Computed values

* gas-phase abstraction pathway from SiH$_3$N(CH$_3$)$_2$ + NH$_2$ to SiH$_3$N(CH$_2$)(CH$_3$) + NH$_3$: transition-state theory with Eckart tunneling on PBE0-D3(BJ)//ωB97X-D3(BJ) log₁₀[k$_∞$(100 °C)/(cm³ molec⁻¹ s⁻¹)] -13.0, log₁₀[k$_∞$(200 °C)/(cm³ molec⁻¹ s⁻¹)] -13.0, log₁₀[k$_∞$(300 °C)/(cm³ molec⁻¹ s⁻¹)] -13.0, log₁₀[k$_∞$(400 °C)/(cm³ molec⁻¹ s⁻¹)] -12.9